La2PdAs2 (space group P63/mmc), at 1.5 GPa by r²SCAN+rVV10 -> density of states within about 0.2 eV of the Fermi level 0.184 states/eV per atom
MgTaO3 (space group #63) by mTASK -> density of states within about 0.2 eV of the Fermi level 0.128 states/eV per atom